DFT results

Task: estimate the PBEsol+D3 result for Li4BaMgSi2 (Pmm2) (remark: doubtful: the average over energy may be far from the value at the Fermi level itself, and can even change the other way).
Answer: average DOS within approximately ±0.2 eV of the Fermi level 0.163 states/eV per atom

Q: What does DFT (LDA) give for Ta (Im-3m)?
A: The average DOS within approximately ±0.2 eV of the Fermi level is 1.369 states/eV per atom and the Fermi-surface average of vF is 5.914 10⁵ m/s.